Simulation summary

Q: What does rMS-RPBEl give for LiCaBi (100) [Pnma, #62] (7.7-Å-thick slab) (remark: doubtful: it includes the strain energy of another functional's geometry)?
A: The γ_surf is 0.73 J m⁻².

Task: estimate the HSE06 result for Ga_Al (site 2 of 2) in MgAl₄O₇ [C2/c, #15] (substitution level 1/16).
Answer: calculated widest gap in the density of states around EF 6.025 eV and calculated gap between the highest occupied and lowest unoccupied levels 6.025 eV

Q: What does vdW-DF-C09 give for SrTa3O6 [R3m]?
A: The electronic density of states near the Fermi level (within about 0.4 eV) is 0.411 states/eV per atom.

Q: What does MACE-MPA-0 (machine-learned potential) give for NbWMo₄ (010) [Cmm2, #35] (4.5-Å-thick slab)?
A: The γ_surf is 2.54 J m⁻².

Q: What does r2SCAN give for Y2Ga2Se [R-3m]?
A: The cell length a is 4.111 Å, the cell parameter along the c axis is 22.87 Å, the mass density is 5.898 g/cm^3, the mean nearest-neighbour (NN) spacing is 2.749 Å and the minimum interatomic distance is 2.449 Å.

Q: What does vdW-DF2 give for Hf substituting for V in tetragonal zircon BiVO4 [I41/amd] (25% Hf)?
A: The calculated widest gap in the density of states around EF is 2.334 eV and the calculated gap between the highest occupied and lowest unoccupied levels is 0.000 eV.

Q: What does PBEsol give for RbMgSbBr6 [P312] (remark: without LO-TO splitting)?
A: The top zone-centre optical mode is 249 cm-1.

Task: estimate the PBEsol result for Sb_Sn in Pb₅Sn₂Se₇ [P-1, #2] (substitution level 1/4).
Answer: energy of substitution 0.90 eV